Pt₂Si₃ in P6₃/mmc, neutral vacancy on the Pt sublattice, 30-site supercell by DFT-PBE → mean density of states in a window of roughly ±0.4 eV centred on EF 0.263 states/eV per atom
ordered In₀.₅Ga₀.₅P in P3m1, (112̄0) face, film thickness 6.1 Å by hybrid DFT (HSE06) → computed direct gap Eg,dir 2.133 eV [lab value: bulk In0.5Ga0.5P (alloy, F-43m): band gap 1.9 eV (298 K, direct, disordered, lattice-matched to GaAs, spectroscopic ellipsometry)]
barium zirconate in I4/mcm, As dopant on an O site (site 1 of 2), substitution level 1/18 by DFT (LDA) (remark: doubtful) → net magnetic moment of the simulation cell (spin only) 0.111 Bohr magnetons, maximum site-projected spin moment 0.038 Bohr magnetons
ordered Hf₀.₅Zr₀.₅SiO₄ in I4̄, Cl dopant on an O site (site 1 of 2), substitution level 1/16 by PW91 (remark: doubtful: it includes the strain energy of another functional's geometry) → energy of substitution 6.17 eV
SnPb₂Se₂Te in I4/mmm by MACE-MPA-0 (machine-learned potential) → cell volume per atom 31.0 Å3/atom
GeC₂O₆ in C222 by DFT-PBEsol → CBM effective mass 0.79 m₀
Ga₃In₂AlSb₆ in C222 by DFT (LDA) (remark: doubtful: it includes the strain energy of another functional's geometry) → mixing enthalpy with respect to C222 InGaSb₂ and C222 AlGaSb₂ -6.193 meV per atom
Al3InN4 in Pm-3m, neutral O interstitial, 32-atom cell, from the pure elements by SevenNet-0 (machine-learned potential) → defect formation energy -0.78 eV
ordered Mg₀.₂₅Zn₀.₇₅SiO₃ in C2 by DFT-PBEsol → relative permittivity εr (electronic contribution, averaged over directions) 3.164, static refractive index n(0) averaged over directions 1.779
1T-TiSe2 in P-3m1, sheet, 2 layers by PBE+D3(BJ) → energy of cleavage 0.60 J m⁻²
ordered Hg₀.₅Zn₀.₅S in P6₃mc, Au dopant on a Hg site, substitution level 1/8 by WC (remark: doubtful: the moment doesn't fit the electron count, so bands are partly filled on this k-mesh) → computed max. energy gap near EF 0.291 eV, computed E_gap (HOMO-LUMO) 0.000 eV
lanthanum yttrium oxide in P3̄m1, (112̄0) face, film thickness 7.5 Å by HSE06@PBE → computed electronic band gap 4.10 eV